hybrid DFT (HSE06) predicts that Ti substituting for Al in beta1-Cu3Al (space group Fm-3m) (1 in 8) has a density of electronic states g(E) within roughly 0.4 eV on either side of the Fermi level of 0.314 states/eV per atom.